With DFT-r2SCAN, we obtain for trigonal AsCHfTi (P-3m1) a Ti NQCC (absolute value) of 2.88 MHz, a position of the highest-frequency peak in the titanium NQR spectrum of 0.618 MHz, an electric field gradient Vzz at As of -4.73 ×10²¹ V/m², an As-site field-gradient asymmetry parameter of 0.00, an As NQCC (absolute value) of 35.5 MHz and a position of the highest-frequency peak in the arsenic NQR spectrum of 17.8 MHz.
With DFT-r2SCAN, we obtain for rhombohedral Ca2LaO6Sb (R-3) an elastic stiffness C15 of -13.9 GPa.
Calculations on tetragonal Ga2LaPt2 (I4/mmm) with DFT-r2SCAN yield an absorptive part of the interband relative permittivity at 3 eV of 8.8 and an absorptive part of the interband relative permittivity at 5 eV of 9.9.
With r2SCAN+U shifted to the HSE06 gap, we obtain for rhombohedral Br6CeCsIn2 (R3) a direct optical absorption onset E_onset at 1 μm⁻¹ of 3.94 eV, a computed optical absorption onset relative to Eg of 0.29 eV, a direct optical absorption onset E_onset at 10 μm⁻¹ of 5.21 eV, a direct-transition absorption coefficient α(589 nm) of 0.00 per μm and a photovoltaic efficiency limit of a 0.5 μm film from direct optical transitions of 0.1 %.
Calculations on cubic InO6Ra2Zr (Fm-3m) with DFT-r2SCAN yield a D(EF) with spin-orbit interaction of 0.66 per eV per atom.
With r2SCAN+rVV10, we obtain for C20H20N2O8 (P-1) an electron effective mass along a direction 11° from [1−10] of 1.7 m₀, an electron effective mass along a direction 14° from [11−1] of 5.3 m₀ and an electron effective mass along a direction 15° from [101] of 14 m₀.
Calculations on Ti8NbMo2 (C2/m) with DFT-r2SCAN yield a Mo NQCC (absolute value) of 2.57 MHz and a position of the highest-frequency peak in the molybdenum NQR spectrum of 0.680 MHz.
With r2SCAN+rVV10, we obtain for orthorhombic Cu3GaTe4 (Pmn2_1) a volume of 25.6 Å³ per atom.
With DFT-HSE06, we obtain for orthorhombic AuLaOS (Cmme) a computed band gap Eg of 1.60 eV.
Calculations on V6W5Ru (Immm) with DFT-r2SCAN yield a ⟨q_Bader⟩(V) of 0.80 e, a ⟨q_Bader⟩(W) of -0.70 e and a ⟨q_Bader⟩(Ru) of -1.29 e.
With DFT-r2SCAN, we obtain for cubic CuHfMgPd (F-43m) a reflectance at 450 nm of 36 %, a reflectance at 550 nm of 35 %, a reflectance at 633 nm of 52 % and a reflectance at 650 nm of 55 %.
With r2SCAN+rVV10, we obtain for monoclinic C4H6N7NaO2 (P2_1/c) a shear modulus of elasticity of 11.0 GPa, a Young's modulus of 28.3 GPa, a Poisson ratio (ν) of 0.29, a crystallographic density Dx of 1.84 g/cm^3, a K of 21.1 GPa and an elastic anisotropy (universal index) of 2.6.